First-principles data

| Formula | Space group | Theory | Formation energy [eV/atom] |
|---|---|---|---|
| monoclinic BaCm(PO4)2 | C2/c | r2SCAN meta-GGA | -2.89 |
| monoclinic TiAs2Te6 | C2/m | r2SCAN+rVV10 | -0.21 |
| Ti2RhPd2 | Cmcm | r2SCAN meta-GGA | -0.70 |
| monoclinic Ga3Nb4Hf2C3 | C2/c | r2SCAN meta-GGA | -0.70 |
| tetragonal FeY2LaSr | P4/mmm | r2SCAN meta-GGA | 0.19 |
| tetragonal UCs2Se2Br2 | I4/mmm | r2SCAN+rVV10 | -1.78 |
| cubic ZnAgCuHf | F-43m | r2SCAN meta-GGA | -0.07 |
| orthorhombic FeLaC2 | Amm2 | r2SCAN meta-GGA | -0.21 |